DFT results

the reaction H2* → 2 H* on Ir(111) precovered with 2.9 PF3 per nm², 1.03 nm² cell by r²SCAN+rVV10//rev-vdW-DF2 (remark: not checked against measurements) → reaction energy with each species adsorbed separately -1.06 eV